Simulation summary

formula, symmetry, system, theory, surface energy [J/m²]
AlGa₃La₂N₆, "P1, No. 1", (010)-oriented surface, DFT (PBEsol), 1.25
CsTaI6, C2/c, (20-1) surface, r2SCAN+rVV10, 0.21